First-principles data

Crystal & Space group & System & Theory & Remark & Highest-frequency Γ mode without LO–TO splitting [cm⁻¹] \\
\hline
Li$_6$PBi & P-6m2 & +1.5% biaxial (0001) strain at constant perpendicular cell length & DFT-PBE & without LO-TO splitting & 468 \\